Simulation summary

At the SOGGA level, LaCeIr₂Ga₆ (space group Amm2) shows an average DOS within approximately ±0.2 eV of the Fermi level of 0.916 states/eV per atom.
According to GGA-PBEsol, HfS (space group P63/mmc) (on the lattice of TiS) has an average DOS within approximately ±0.2 eV of the Fermi level of 0.360 states/eV per atom, a ⟨v_F⟩ of 4.738 10⁵ m/s, a direction-averaged ω_p of 4.707 eV, a Drude plasma frequency for light polarized in the basal plane of 4.697 eV, a Drude plasma energy ħω_p along the c axis of 4.727 eV and a directionally averaged resistivity–mean free path product of 13.53 10⁻¹⁶ Ω m².
At the SCAN+rVV10 level, Sn3C2Si3 (space group P3m1) shows an average DOS within approximately ±0.2 eV of the Fermi level of 0.309 states/eV per atom.
At the r2SCAN meta-GGA level, Ta₂W₂Al (space group I4/mmm) shows an average DOS within approximately ±0.2 eV of the Fermi level of 0.699 states/eV per atom.
According to WC, WNi3 (space group I4/mmm) (at 5 GPa) has an average DOS within approximately ±0.2 eV of the Fermi level of 0.664 states/eV per atom and a ⟨v_F⟩ of 3.197 10⁵ m/s.
According to HSE06 hybrid DFT, AlB2-type YB₂ (space group P6/mmm) has an average DOS within approximately ±0.2 eV of the Fermi level of 0.235 states/eV per atom and a ⟨v_F⟩ of 7.400 10⁵ m/s.
At the BEEF-vdW level, ScZr₂Al (space group P4/mmm) shows an average DOS within approximately ±0.2 eV of the Fermi level of 1.239 states/eV per atom, a ⟨v_F⟩ of 2.237 10⁵ m/s, a G_VRH of 37.55 GPa, an E_VRH of 98.22 GPa, an elastic stiffness c11 of 125.9 GPa and an elastic stiffness c12 of 62.72 GPa.
According to DFT-LDA, Nb₃Mo₄ (space group R3m) has an average DOS within approximately ±0.2 eV of the Fermi level of 0.556 states/eV per atom.
At the GGA-PBEsol level, Ti₃Ir (space group Cmcm) shows an average DOS within approximately ±0.2 eV of the Fermi level of 0.979 states/eV per atom, a G_VRH of 77.45 GPa, an E_VRH of 202.7 GPa, an isotropic Poisson ratio (VRH) of 0.309, a polycrystalline longitudinal sound velocity of 5.519 km/s and a v_t (polycrystal) of 2.903 km/s.
According to HSE12s, InRhTe₂ (space group R-3m) has an average DOS within approximately ±0.2 eV of the Fermi level of 0.453 states/eV per atom and a ⟨v_F⟩ of 5.678 10⁵ m/s.
According to HSE06 hybrid DFT, WNi₄Al₃ (space group I4/mmm) has an average DOS within approximately ±0.2 eV of the Fermi level of 0.325 states/eV per atom.
According to DFT-LDA, Zn₃GeAl (space group P6₃mc) (remark: doubtful: the k-mesh, or the interpolation on it, may be too coarse) has an average DOS within approximately ±0.2 eV of the Fermi level of 0.295 states/eV per atom.
At the HISS level, ThCr2Si2-type BaRh₂As₂ shows an average DOS within approximately ±0.2 eV of the Fermi level of 0.382 states/eV per atom.
According to WC, MgNi₂Si₂ (space group I4/mmm) has an average DOS within approximately ±0.2 eV of the Fermi level of 0.498 states/eV per atom.
At the LDA (VWN) level, fluorite-type CoSi₂ (+2% biaxial strain parallel to (111), zero out-of-plane strain) shows an average DOS within approximately ±0.2 eV of the Fermi level of 0.364 states/eV per atom and a ⟨v_F⟩ of 7.165 10⁵ m/s.
At the PBEsol+D3(BJ) level, Ag2Ga2STe3 (space group P3m1) (on the lattice of In2Ga2STe3) shows an average DOS within approximately ±0.2 eV of the Fermi level of 0.751 states/eV per atom.
At the SG4 level, TiNbSnC (space group P6₃mc) shows an average DOS within approximately ±0.2 eV of the Fermi level of 0.541 states/eV per atom.
According to HSE06 hybrid DFT, Mn2Fe2Ni (space group I4mm) (+1% uniaxial strain along [001], other dimensions held) has an average DOS within approximately ±0.2 eV of the Fermi level of 0.396 states/eV per atom, a spin polarisation in the vicinity of the Fermi level of -38.19 %, a largest on-site spin moment of 4.255 μB and a uniaxial tensile stress (negative in compression) of 1.585 GPa.
According to WC, NbW3VC5 (space group P3m1) has an average DOS within approximately ±0.2 eV of the Fermi level of 0.502 states/eV per atom.
According to optB88-vdW, Y₂CoPdC (space group P4/mmm) has an average DOS within approximately ±0.2 eV of the Fermi level of 0.489 states/eV per atom.
According to r²SCAN+D3(BJ), SrCaMg₄Zn₂Sn₂ (space group Amm2) has an average DOS within approximately ±0.2 eV of the Fermi level of 0.357 states/eV per atom.
According to WC, YRhAgZn (space group F-43m) has an average DOS within approximately ±0.2 eV of the Fermi level of 0.580 states/eV per atom and a ⟨v_F⟩ of 5.577 10⁵ m/s.
At the r2SCAN meta-GGA level, HfV₃C₄ (space group Pmm2) shows an average DOS within approximately ±0.2 eV of the Fermi level of 0.504 states/eV per atom.
At the r2SCAN meta-GGA level, RhNiAl₂ (space group Cmmm) shows an average DOS within approximately ±0.2 eV of the Fermi level of 0.518 states/eV per atom, a ⟨v_F⟩ of 5.162 10⁵ m/s, a direction-averaged ω_p of 6.010 eV and a directionally averaged resistivity–mean free path product of 8.596 10⁻¹⁶ Ω m².
According to LDA (VWN), VMo₃N₄ (space group P-3m1) has an average DOS within approximately ±0.2 eV of the Fermi level of 0.433 states/eV per atom.
At the r2SCAN meta-GGA level, BaN₂ (space group C2/c) shows an average DOS within approximately ±0.2 eV of the Fermi level of 0.473 states/eV per atom.
At the HSE06 hybrid DFT level, AuCu₃ (space group P6₃/mmc) shows an average DOS within approximately ±0.2 eV of the Fermi level of 0.248 states/eV per atom.
At the GGA-PBEsol level, Zr4C3O (space group Cmmm) shows an average DOS within approximately ±0.2 eV of the Fermi level of 0.247 states/eV per atom, a G_VRH of 163.5 GPa, an E_VRH of 397.3 GPa, an isotropic Poisson ratio (VRH) of 0.215, a polycrystalline longitudinal sound velocity of 8.071 km/s and a v_t (polycrystal) of 4.861 km/s.
At the HSEsol level, Y2ScZn (space group P4mm) shows an average DOS within approximately ±0.2 eV of the Fermi level of 0.760 states/eV per atom and a ⟨v_F⟩ of 2.531 10⁵ m/s.
At the HSE06 hybrid DFT level, Ru₆GeSi₂ (space group P-62m) (in the Pd₆GeSi₂ lattice) shows an average DOS within approximately ±0.2 eV of the Fermi level of 0.510 states/eV per atom, a spin polarisation in the vicinity of the Fermi level of -20.07 % and a largest on-site spin moment of 1.059 μB.
According to r2SCAN meta-GGA, MnCr₂CuN (space group P4/mmm) has an average DOS within approximately ±0.2 eV of the Fermi level of 0.647 states/eV per atom, a spin polarisation in the vicinity of the Fermi level of 44.24 % and a largest on-site spin moment of 3.343 μB.
According to HSEsol, Sn₂Si₃C₄Ge (space group R3m) (at 3 GPa) has an average DOS within approximately ±0.2 eV of the Fermi level of 0.086 states/eV per atom.